DFT results

Crystal, Symmetry, Functional, Result
PuI2, P63mc, r2SCAN+rVV10, mean Bader charge (Pu) 1.38 e; mean Bader charge (I) -0.69 e
SrLaPt2, P4/mmm, r2SCAN, calculated band gap with spin-orbit coupling 0.00 eV
Rb3ScPu2S6, C2/m, r2SCAN+rVV10, volume 26.9 Å³ per atom
Ca2Pd6P, C2/m, r2SCAN, elastic constant (C46) -4.2 GPa